methylated amorphous SiO₂ with 2.8 Si-CH₃/nm² and 1.4 OH/nm² (model of SiOCH), reaction C-H* + RuO4 → C-(RuO4·H)* at a full inhibitor layer of butyltrihydroxysilane (bound by Si(nBu)(OH)3 → SiC4H11O3* + H*; 2.8 per nm²), supercell area 1.45 nm², p_gas = 10 Pa by transition-state theory on ωB97M-V//r2SCAN+rVV10 (remark: not checked against measurements; an unconfirmed saddle; one patch of a glass that a learned potential made; the slab may have a lower form; with estimated vibrations) => log10 of the net turnover frequency in s⁻¹ at 150 °C, neglecting competing reactions -11.3, log10 of the net turnover frequency in s⁻¹ at 250 °C, neglecting competing reactions -9.2, log10 of the net turnover frequency in s⁻¹ at 350 °C, neglecting competing reactions -7.7
amorphous Al₂O₃ film surface with an areal OH density of 7.2/nm², reaction O-H* + WF6 → O-WF5* + HF at a full inhibitor layer of bis(dimethylamino)dimethylsilane (bound by SiMe2(NMe2)2 + H* → SiC4H12N* + C2H7N; 1.8 per nm²), supercell area 1.11 nm², p_gas = 10 Pa by transition-state theory on rev-vdW-DF2//r2SCAN+rVV10 (remark: not checked against measurements; from a constrained structure, not a true saddle; one patch of a glass that a learned potential made; the slab has a lower form; the top may be a constrained point on the way into the layer; with estimated vibrations) => log10 of the net turnover frequency in s⁻¹ at 250 °C, neglecting competing reactions -3.7, log10 of the net turnover frequency in s⁻¹ at 400 °C, neglecting competing reactions -2.8, log10 of the net turnover frequency in s⁻¹ at 550 °C, neglecting competing reactions -2.2